## CuZnP (F-43m, No. 216)
r2SCAN results
formation energy: -0.14 eV per atom

## copper(I) bromide (P42/m, No. 84)
PBE+D3 results
formation energy: -0.19 eV per atom
measured: CuBr (F-43m): formation enthalpy = -0.5421 eV/atom (298 K)

## RbMnAs (P4/nmm, No. 129)
r²SCAN+rVV10 results
formation energy: -0.66 eV per atom

## tin dioxide (P-31m, No. 162)
r²SCANh results
formation energy: -1.75 eV per atom
measured: SnO2 (tetragonal, P42/mnm): formation enthalpy = -581 kJ/mol (293 K)